{"compound": "HfSSe (S-Hf-Se from the bottom) on SnS2 bilayer with the top layer displaced halfway from the AbC AcB toward the AbC BaC stacking", "system": "atomic planes listed from the bottom, A/B/C for anions, layers strained to share one in-plane unit cell", "method": "optB86b-vdW", "remark": "not checked against measurements; sensitive to the choice of valence shells", "total energy relative to the AbC AcB stacking [meV per unit cell]": 8.08, "perpendicular distance between facing atomic planes of neighbouring layers [Å]": 3.102}